LDA run on barium disulfide (BaS2) (space group C2/c, #15) finished: E_f = -1.6 eV atom⁻¹
SevenNet-0+D3(BJ) (machine-learned potential) run on Mo1 S5 Se3 W3 (space group P3m1, #156), selenium-site chlorine (Cl_Se) (site 1 of 3), 1-in-9 replacement finished: substitution energy E_sub = 0.0 eV
PBEsol run on (001)-oriented Nb5 Te4 surface (space group I4/m, #87), thickness t = 5.4 Å finished: electronic density of states near the Fermi level (within about 0.2 eV) = 0.742 states/eV per atom
SCAN run on ordered Si0.5Ge0.25Sn0.25 (space group P3m1, #156), neutral silicon vacancy (V_Si) (next to 1 Ge and 3 Sn), 36-atom supercell (remark: doubtful) finished: total spin moment per cell = 0.496 μ_B, largest local spin magnetic moment μ_spin = 0.127 μ_B